First-principles data

Formula & Symmetry & Theory & Result \\
\hline
Mg-Ni-Ir compound MgNiIr & Imma, #74 & r2SCAN+rVV10 & density 10.63 g/cm³; energy relative to the most stable decomposition products 18 meV atom⁻¹; crystal binding energy relative to isolated atoms 5.01 eV per atom; total density of states (TDOS) at EF 0.70 per eV per atom \\
weberite-type Ba2U2O7 & - & HSE06 hybrid DFT & theoretical Eg^dir 3.63 eV; theoretical Eg (with SOC) 3.22 eV \\